## Ni3AuSi6 in R-3m
r²SCAN results
imaginary part of the interband dielectric function at 0.5 eV: 17
imaginary part of the interband dielectric function at 0.75 eV: 11
imaginary part of the interband dielectric function at 1 eV: 15
imaginary part of the interband dielectric function at 1.25 eV: 16
imaginary part of the interband dielectric function at 1.5 eV: 18
imaginary part of the interband dielectric function at 2 eV: 20

## Mo2RuV3 in Cmmm
r²SCAN results
imaginary part of the interband dielectric function at 0.5 eV: 70
imaginary part of the interband dielectric function at 0.75 eV: 48
imaginary part of the interband dielectric function at 1 eV: 45
imaginary part of the interband dielectric function at 1.25 eV: 42
imaginary part of the interband dielectric function at 1.5 eV: 37
imaginary part of the interband dielectric function at 2 eV: 33